Calculated properties

Q: What does PBEsol on r²SCAN geometries give for calcium diffusion via vacancies in RhAl (No. 221) (on Rh's site, paired with a vacancy of Rh, rich limits set by the pure elements or spontaneous vacancies, ignoring other compounds) (remark: the same calculation in r2SCAN missed its lab check; may not be converged with the cell's size; an upper bound; diffusion in real samples may be far faster)?
A: The activation energy of diffusion with equilibrium vacancies (Rh-rich) is 5.28 eV and the activation energy of diffusion with equilibrium vacancies (Al-rich) is 3.34 eV.

Task: estimate the RPBE on r²SCAN geometries result for zinc diffusion via vacancies in NbAl3 (No. 139) (on Al's site, paired with a vacancy of Al, rich limits set by the pure elements or spontaneous vacancies, ignoring other compounds) (remark: the same calculation in r2SCAN missed its lab check; diffusion in real samples may be far faster).
Answer: activation energy of diffusion with equilibrium vacancies (Nb-rich) 2.60 eV and activation energy of diffusion with equilibrium vacancies (Al-rich) 3.16 eV

Q: What does optB86b-vdW on r²SCAN geometries give for Y migration by the vacancy mechanism in RuSi (Pm-3m) (on Ru's site, paired with a vacancy of Ru, rich limits set by the pure elements or spontaneous vacancies, ignoring other compounds) (remark: the same calculation in r2SCAN missed its lab check; may not be converged with the cell's size; an upper bound; diffusion in real samples may be far faster)?
A: The activation energy of diffusion with equilibrium vacancies (Ru-rich) is 3.93 eV and the activation energy of diffusion with equilibrium vacancies (Si-rich) is 3.33 eV.

Task: estimate the r2SCAN meta-GGA result for V migration by the vacancy mechanism in Ni2Si (Pnma) (on Ni's site, paired with a vacancy of Ni, axes b < a < c, rich limits set by the pure elements or spontaneous vacancies, ignoring other compounds) (remark: this method missed its lab check; diffusion in real samples may be far faster).
Answer: activation energy of diffusion with equilibrium vacancies (Ni-rich) 2.74 eV and activation energy of diffusion with equilibrium vacancies (Si-rich) 1.95 eV

Task: estimate the optB86b-vdW on r²SCAN geometries result for hafnium diffusion via vacancies in IrSi (No. 62) (on Ir's site, paired with a vacancy of Ir, axes b < a < c, rich limits set by the pure elements or spontaneous vacancies, ignoring other compounds) (remark: the same calculation in r2SCAN missed its lab check; diffusion in real samples may be far faster).
Answer: activation energy of diffusion with equilibrium vacancies (Ir-rich) 4.03 eV and activation energy of diffusion with equilibrium vacancies (Si-rich) 2.74 eV

Task: estimate the RPBE on r²SCAN geometries result for cobalt diffusion via vacancies in NbSi2 (No. 180) (on Nb's site, paired with a vacancy of Nb, rich limits set by the pure elements or spontaneous vacancies, ignoring other compounds) (remark: the same calculation in r2SCAN missed its lab check; an upper bound; diffusion in real samples may be far faster).
Answer: activation energy of diffusion with equilibrium vacancies (Nb-rich) 7.79 eV and activation energy of diffusion with equilibrium vacancies (Si-rich) 6.21 eV

Task: estimate the RPBE on r²SCAN geometries result for La migration by the vacancy mechanism in VN (P-6m2) (on V's site, paired with a vacancy of V, rich limits set by the pure elements or spontaneous vacancies, ignoring other compounds) (remark: the same calculation in r2SCAN missed its lab check; a structure wasn't relaxed in its final electronic state; diffusion in real samples may be far faster).
Answer: activation energy of diffusion with equilibrium vacancies (V-rich) 5.20 eV and activation energy of diffusion with equilibrium vacancies (N-rich) 3.25 eV

Q: What does RPBE on r²SCAN geometries give for zinc diffusion via vacancies in AuAl2 (No. 225) (on Al's site, paired with a vacancy of Al, rich limits set by the pure elements or spontaneous vacancies, ignoring other compounds) (remark: the same calculation in r2SCAN missed its lab check; diffusion in real samples may be far faster)?
A: The activation energy of diffusion with equilibrium vacancies (Au-rich) is 1.73 eV and the activation energy of diffusion with equilibrium vacancies (Al-rich) is 2.35 eV.

Q: What does PBEsol on r²SCAN geometries give for potassium diffusion via vacancies in Ni2Al3 (No. 164) (on Al's site, paired with a vacancy of Al, rich limits set by the pure elements or spontaneous vacancies, ignoring other compounds) (remark: the same calculation in r2SCAN missed its lab check; an upper bound; diffusion in real samples may be far faster)?
A: The activation energy of diffusion with equilibrium vacancies (Ni-rich) is 2.07 eV and the activation energy of diffusion with equilibrium vacancies (Al-rich) is 3.11 eV.

Task: estimate the r2SCAN meta-GGA result for Fe migration by the vacancy mechanism in W (Pm-3n) (on W's site, paired with a vacancy of W) (remark: this method missed its lab check on differences between solutes).
Answer: activation energy of diffusion with equilibrium vacancies 6.73 eV and activation energy of diffusion at a fixed vacancy concentration 2.96 eV

Task: estimate the PBEsol on r²SCAN geometries result for zinc diffusion via vacancies in TaN (No. 187) (on N's site, paired with a vacancy of N, rich limits set by the pure elements or spontaneous vacancies, ignoring other compounds) (remark: the same calculation in r2SCAN missed its lab check; may not be converged with the cell's size; diffusion in real samples may be far faster).
Answer: activation energy of diffusion with equilibrium vacancies (Ta-rich) 4.87 eV and activation energy of diffusion with equilibrium vacancies (N-rich) 7.54 eV

Task: estimate the r2SCAN meta-GGA result for antimony diffusion via vacancies in ZrN (No. 225) (on N's site, paired with a vacancy of N, rich limits set by the pure elements or spontaneous vacancies, ignoring other compounds) (remark: this method missed its lab check; diffusion in real samples may be far faster).
Answer: activation energy of diffusion with equilibrium vacancies (Zr-rich) 2.91 eV and activation energy of diffusion with equilibrium vacancies (N-rich) 5.13 eV

Q: What does RPBE on r²SCAN geometries give for silicon diffusion via vacancies in ZrC (No. 225) (on C's site, paired with a vacancy of C, rich limits set by the pure elements or spontaneous vacancies, ignoring other compounds) (remark: the same calculation in r2SCAN missed its lab check; diffusion in real samples may be far faster)?
A: The activation energy of diffusion with equilibrium vacancies (Zr-rich) is 2.35 eV and the activation energy of diffusion with equilibrium vacancies (C-rich) is 3.23 eV.

Q: What does RPBE on r²SCAN geometries give for rhodium diffusion via vacancies in TiAl3 (No. 139) (starting from Rh on Al's site and a vacancy of Al, whose lowest pair has Rh moved to Ti's site, rich limits set by the pure elements or spontaneous vacancies, ignoring other compounds) (remark: the same calculation in r2SCAN missed its lab check; diffusion in real samples may be far faster)?
A: The activation energy of diffusion with equilibrium vacancies (Ti-rich) is 2.61 eV and the activation energy of diffusion with equilibrium vacancies (Al-rich) is 3.13 eV.

Task: estimate the optB86b-vdW on r²SCAN geometries result for tin diffusion via vacancies in V2N (No. 162) (on V's site, paired with a vacancy of V, rich limits set by the pure elements or spontaneous vacancies, ignoring other compounds) (remark: the same calculation in r2SCAN missed its lab check; diffusion in real samples may be far faster).
Answer: activation energy of diffusion with equilibrium vacancies (V-rich) 5.05 eV and activation energy of diffusion with equilibrium vacancies (N-rich) 3.41 eV

Task: estimate the optB86b-vdW on r²SCAN geometries result for Mn migration by the vacancy mechanism in NbC (Fm-3m) (on Nb's site, paired with a vacancy of Nb, rich limits set by the pure elements or spontaneous vacancies, ignoring other compounds) (remark: the same calculation in r2SCAN missed its lab check; diffusion in real samples may be far faster).
Answer: activation energy of diffusion with equilibrium vacancies (Nb-rich) 7.75 eV and activation energy of diffusion with equilibrium vacancies (C-rich) 7.63 eV